First-principles data

According to HSE06 hybrid DFT, Sn5GeSi3C3 (space group P31m) has a density of states within about 0.4 eV of the Fermi level of 0.142 states/eV per atom and an energy of mixing from Ge2SiC and Sn2SiC in the P3m1 structure of 67.58 meV/atom. At the rVV10 level, PtI2Br2 (space group P2/m) shows a mean distance from the I site to its first shell of neighbours of 2.754 Å. At the DFT (PBEsol) level, TiRuZnSn (space group I-4m2) shows a volume of 15.6 Å³ per atom. According to HSE06 hybrid DFT, Sc3PTe2 (space group I4/mmm) (fixed In3PTe2 cell) has a density of states within about 0.2 eV of the Fermi level of 0.431 states/eV per atom. At the r2SCAN meta-GGA level, V3Ga (space group Pm-3n) (fixed Nb3Ga cell) shows a magnetic moment of 0.59 μB per atom. At the r2SCAN meta-GGA level, Co2Al2Ge (space group P-3m1) shows a volume of 13.2 Å³ per atom. According to TM, ZrNi6Al (space group P4/mmm) (at 16 GPa) has a volume of 11.0 Å³ per atom. At the TASK level, BSi2Sb (space group I-42d) shows a density of states within about 0.2 eV of the Fermi level of 0.027 states/eV per atom.